DFT results

ordered HfSe0.5Te1.5 (P3m1), at 6 GPa | PBE+D3(BJ) | calculated band gap: 0.0 eV
Al2InPAs2 (Imm2) | LDA | calculated band gap: 1.4 eV
ordered MgSe0.4Te0.6 (I-4m2) | RPBE | lowest zone-centre optic mode frequency (negative when imaginary): 26.26 1/cm
WSSe, 2D form, biaxial in-plane strain ε = -1.6% | GFN1-xTB (tight binding) | lowest zone-centre optic mode frequency (negative when imaginary): 215.6 1/cm